Computed values

Crystal  Space group  Case  Functional  Remark  Eem (radiative h⁺ capture, initial charge 0) [eV]
3C-SiC  F-43m, #216  K_{Si} center  r2SCAN with HSE06 band edges  such peaks were too low in GaN  1.31